DFT results

We ran Meep, on r2SCAN on Hf4C3Br2 in P-3m1 (gap: HSE06, wavelength: 193, period: 100, width: 30, height: 150) and found that its WGP ER (λ = 193 nm) is 36.4 dB and its 193 nm transmittance as a wire-grid polarizer is 27 %. When PtSr6Ba3 in R-3m is calculated with r²SCAN, the cohesion energy is 2.48 eV per atom. When Al2CN in P-4m2 is calculated with r²SCAN, the mean atomic volume is 11.3 Å^3/atom. We ran r2SCAN+rVV10 on the (101) surface of AgCl2 in I41/amd and found that its work function is 7.00 eV. When TaOBr2 in C2/m is calculated with r2SCAN+D4, the theoretical band-gap energy is 1.12 eV. We ran r²SCAN on AlNiGe in F-43m and found that its mean atomic volume is 14.6 Å^3/atom. We ran an optimally tuned hybrid with spin-orbit coupling on Zn2CuLuTe4 in R3m and found that its theoretical band-gap energy is 1.20 eV. When Mo2Hg2As3PSe4 in Pm is calculated with r2SCAN+rVV10, the net magnetic moment μ is 0.00 μB/atom.